DFT results

AlN [F-43m] by rVV10 → density 3.165 g/cm³, mean distance to the nearest neighbour 1.911 Å, lattice constant a 4.414 Å, shortest distance from Al to another atom 1.911 Å; vs experimental value: a = 4.38 Å (zincblende); AlN (wurtzite, P63mc): density 3.25 g/cm³ (300 K)
TaMoS4 [#187], under biaxial strain of -2.4% in the (0001) plane by PBE+D3(BJ) → volume 17.3 Å³/atom
MgCd2SSe2 [P-3m1], on the lattice of MgPb2SSe2 by PBE → mean distance to the nearest neighbour 2.936 Å, mean distance from the Cd site to its 6 nearest neighbours 2.974 Å
ordered In0.5Al0.5Sb [#156], under biaxial strain of +0.5% in the (0001) plane by PBE → calculated smallest direct gap 0.425 eV
MnFeCr4S8 [#216], uniaxial strain ε = -3% along [110] by PBEsol (remark: not the ground state) → net moment 1.43 μB/atom
YSeH [#187], uniaxial strain ε = -1.2% along [11-20] by PET-OMAD-S+D3(BJ) (machine-learned potential) (remark: without LO-TO splitting) → top optical phonon 1189 cm-1
KAsCO [R3m] by SCAN (remark: doubtful) → hole mass (harmonic mean over directions) 1.415 m_e
Li2BiH5 [I4/m] by SevenNet-l3i5+D3(BJ) (machine-learned potential) (remark: doubtful: it relaxed to a cell whose proportions differ from the given one's by over 8%) → energy of formation 0.18 eV/atom